InGaAl10N10As2 (P1) | PBEsol | electronic density of states near the Fermi level (within about 0.4 eV) 0.059 states/eV per atom
Ag3VSe4 (Imm2, No. 44) | PBEsol | electronic density of states near the Fermi level (within about 0.4 eV) 0.330 states/eV per atom | spin polarisation near the Fermi level -6.38 % | highest spin magnetic moment among all atomic sites 0.550 μ_B
tungsten diarsenide (WAs2) (Pa-3, No. 205) | r²SCAN | electronic density of states near the Fermi level (within about 0.4 eV) 1.254 states/eV per atom | energy per atom referenced to the C2/m structure 641.6 meV per atom
Mg2Ge (Pnma), -1.6% biaxial strain in the (001) plane | r²SCAN | electronic density of states near the Fermi level (within about 0.4 eV) 0.155 states/eV per atom | elastic strain energy 4.373 meV per atom | average in-plane stress (tensile positive) -2.169 GPa
SrCo2GeP (Fmm2, No. 42), I4mm atomic arrangement | N12 | electronic density of states near the Fermi level (within about 0.4 eV) 0.658 states/eV per atom
Co6SnTeSe (I4mm), spins ferromagnetic | r²SCAN | electronic density of states near the Fermi level (within about 0.4 eV) 0.729 states/eV per atom | spin polarisation near the Fermi level -40.14 % | highest spin magnetic moment among all atomic sites 1.840 μ_B
U4Te3O4 (I4/mmm, No. 139), +4.5% [001] uniaxial strain | HSE06 (remark: doubtful) | electronic density of states near the Fermi level (within about 0.4 eV) 0.475 states/eV per atom | spin polarisation near the Fermi level 97.49 %
TiCr2Ag9 (P4/mmm, No. 123) | PBEsol | electronic density of states near the Fermi level (within about 0.4 eV) 0.597 states/eV per atom | spin polarisation near the Fermi level 17.73 % | highest spin magnetic moment among all atomic sites 3.965 μ_B
Nb4Ru4CN3 (P-1, No. 2) | rMS-RPBEl | electronic density of states near the Fermi level (within about 0.4 eV) 0.580 states/eV per atom
Zr3S2Se2Te2 (P3m1), P3m1 order with 17% unlike pairs | r²SCAN+D3(BJ) | electronic density of states near the Fermi level (within about 0.4 eV) 0.251 states/eV per atom | energy relative to the P3m1 ordering with 33% unlike pairs 3.955 meV per atom
Hf4Se7Te (P3m1) | rVV10 | electronic density of states near the Fermi level (within about 0.4 eV) 0.198 states/eV per atom
K2CoTe2 (Ibam), spins ferromagnetic | optB88-vdW | electronic density of states near the Fermi level (within about 0.4 eV) 0.835 states/eV per atom | spin polarisation near the Fermi level -48.05 % | highest spin magnetic moment among all atomic sites 1.941 μ_B
CoPt2Ni3GeSi5 (Pmm2, No. 25) | r²SCAN-L | electronic density of states near the Fermi level (within about 0.4 eV) 0.293 states/eV per atom
Mo7Co6 (R-3m, No. 166), +3% [1-100] uniaxial strain | r²SCAN | electronic density of states near the Fermi level (within about 0.4 eV) 0.976 states/eV per atom | elastic strain energy 10.31 meV per atom | uniaxial normal stress (compression negative) 8.741 GPa
Ga2B4N5As (P3m1, No. 156) | OFR2 | electronic density of states near the Fermi level (within about 0.4 eV) 0.128 states/eV per atom
Cu2CdGeS2Te2 (Ama2, No. 40), biaxially strained by +2.4% in the (100) plane, cell otherwise fixed | PBEsol | electronic density of states near the Fermi level (within about 0.4 eV) 0.213 states/eV per atom | elastic strain energy 11.17 meV per atom | average in-plane stress (tensile positive) 3.060 GPa